Computed values

MgZn₇Se₈ (magnesium zinc selenide) (F4̄3m, No. 216), Ru-for-Zn substitution (RuZn), ordered alloy, Wyckoff position 4b, coordinated by 4 Se at an average distance of 2.47 Å by HSE06 → d_min(Ru–Se), q = +2 2.36 Å, off-center distance of the Ru dopant, charge state +2 0.04 Å, d_min(Ru–Se), q = +1 2.40 Å, off-center distance of the Ru dopant, charge state +1 0.06 Å, d_min(Ru–Se), q = 0 2.54 Å, off-center distance of the Ru dopant, charge state 0 0.02 Å